O$_{3}$PbRb$_{2}$ (Cmc2$_{1}$, orthorhombic) by HSE06+D3 → calculated least direct gap 2.92 eV, calculated band gap with spin-orbit coupling 2.91 eV, density 6.05 g/cm³, energy above competing phases -41 meV/atom [expt.: O3PbRb2 (Pnma): density = 5.84 g/cm³ (single crystal, X-ray density, X-ray diffraction)]